Calculated properties

When ordered NiGe₀.₂₅Si₀.₇₅ (Pm) (+1% uniaxial strain parallel to [100]) is calculated with DFT (LDA), the electronic density of states near the Fermi level (within about 0.2 eV) is 0.269 states/eV per atom, the elastic strain energy is 0.608 meV per atom and the uniaxial stress σ (positive in tension) is 1.897 GPa.